rev-vdW-DF2 run on WF6/WSi2(112) adsorption system (tetragonal phase, Si-terminated, 14.5 Si/nm² preadsorbed), 1.24 nm² cell (remark: an adsorbed state may be short-lived; the search may have missed a lower arrangement of the layer) finished: longest W–F bond in the adsorbed species = 1.89 Å